Calculated properties

SrPbHf2O6 (P4/mmm) by SevenNet-0 (machine-learned potential) -> cell volume per atom 14.3 Å3/atom